* Al replacing Zn near the interface of an amorphous Al₂O₃ layer on amorphous InGaZn₄O₇, within a-InGaZn₄O₇, 6.9 Å beyond interface 2, first shell of 4 O: HSE06 (remark: one site in one model; shallow levels aren't counted) charge state stable throughout the band gap of amorphous InGaZn₄O₇ 1 e
* reaction Al(C₂H₅)₃* + CuCl* → Al(C₂H₅)₃Cl* + Cu* on Al/Cu-terminated θ-CuAl₂(101): r²SCAN+rVV10//rev-vdW-DF2 (remark: this method puts whole depositions too far uphill) energy of reaction with all species adsorbed separately 0.36 eV
* interstitial O near the interface of amorphous Al2O3 on amorphous InGaZnO4, 1.5 Å into the amorphous InGaZnO4 from interface 2, bonded to 1 In + 2 O at charge +2, bonded to 1 Al + 1 Ga + 1 In + 1 Zn at charge -2: HSE06 (remark: one site in one model; its depth differs with its charge) net spin moment, q = -1 1 Bohr magnetons, d_min of the O atom (bond to Al, q = -1) 1.883 Å, IAO atomic charge of O for the defect in charge state -1 -0.83 e, highest Hirshfeld atomic spin density, on O, q = -1 0.65 Bohr magnetons
* wurtzite AlN (P63mc), S on N's site next to Zr on Al's site, in its lowest form at each charge: HSE06 (remark: not checked against measurements) formation enthalpy change ΔHf of the defect (q = -1, EF = E_VBM) at -1.5% hydrostatic volumetric strain 458 meV, ΔE_form (-2% biaxial strain, (001) plane, q = -1, EF at VBM) 989 meV, formation energy at -1% strain under [100] uniaxial stress relative to the unstrained crystal, charge state -1, energetically most favourable orientation, Fermi level at the valence band maximum 163 meV, formation energy at +1% strain under [100] uniaxial stress relative to the unstrained crystal, charge state -1, energetically most favourable orientation, Fermi level at the valence band maximum -203 meV
* α-quartz SiO₂ (P3₂21, no. 154), Hf_Si-As_Si associate, charge 0, spin 1/2, about C1 symmetry, nucleus: O with 1 Si at 1.63 Å, 1 As at 1.86 Å and 1 Hf at 2.84 Å, 1.86 Å from the atom with the most spin: HSE06 (remark: this charge is never the stable one) local p-channel spin population (PAW-sphere projection) 0.190 electrons
* GaAlAs₂ (P-4m2) doped with zinc to 3.4×10²⁰ cm⁻³ (3.12% of the gallium sites), ordered alloy, periodic dopants in charge state q = 0, undoped lattice parameters from r2SCAN, w/o SOC: r2SCAN (remark: not checked against measurements) impurity scattering potential for holes (rms matrix element times cell volume) at q = 0.48 Å⁻¹ and 0.17 eV from the valence band edge 47 eV Å³
* clean (101̄0)-oriented InN surface, neutral Sb atom on N's site, A = 1.61 nm² per surface cell: RPBE//r²SCAN+rVV10 (remark: r2SCAN+rVV10 missed its lab check) segregation energy from the sixth atomic layer to the top atomic layer, negative if favourable -3.67 eV, segregation energy from the 6th to the 2nd atomic layer, negative if favorable -1.36 eV, layer-6-to-layer-4 segregation energy, negative values favour segregation -0.13 eV
* bare (110) face of GaAs, C atom (in C6H14N; bonded to 3 H and C; one of 4 alike) of the adsorbed product of the step SiH3(NiPr2) → SiH3* + NiPr2*, adsorbed at an areal density of 0.74/nm²: r²SCAN+rVV10 (remark: the product may have lower forms) bond length d(C-H) 1.09 Å, C-C bond distance 1.53 Å, height relative to the topmost heavy atom of the surface before adsorption 3.3 Å